Crystal	Symmetry	Method	Computed E$_g$ [eV]	experiment
orthorhombic OsP$_4$	C222$_1$, No. 20	r2SCAN	0.86	OsP4 (r, CdP4 type, P21/c): band gap 0.4 eV (powder, 300 to 500 K, thermal gap, twice the resistivity activation energy, resistivity vs temperature)
MnTiO$_3$-I	-	HSE06	3.41	-